DFT results

With transition-state theory on r2SCAN+rVV10 (no better than guessing on published processes), we obtain for the initial uptake of RuO4 after the inhibitor pivalic acid (100 Pa; a layer with a one-molecule gap in each cell wherever it stays) on bare TiN(100) surface versus an amorphous SiO$_2$ surface with 4.1 OH per nm² (p$_{precursor}$ = 10 Pa) (remark: this method missed its lab check on sticking probabilities; first steps on ideal surfaces, not a film's selectivity; one patch of a glass that a learned potential made; the slab has a lower form; this approach missed its lab check on selectivity; uptake on TiN(100) is rough) a log₁₀ of the uptake selectivity ratio, TiN(100) over SiO$_2$, at 150 °C of 12.9 and a log₁₀ of the uptake selectivity ratio, TiN(100) over SiO$_2$, at 250 °C of 11.1.